First-principles data

crystal, theory, remark, E(substitutional Si) − E(most stable Si state there) [eV], "relative energy of the substitutional Si–vacancy pair on Cu sites, referenced to the most stable Si state there [eV]", Si interstitial(cy) energy relative to the Si ground-state configuration there [eV]
Si diffusion along the Σ9 (221)[1-10] symmetric tilt grain boundary in fcc Cu, r²SCAN, this method missed its lab check, 0.00, 0.54, 0.74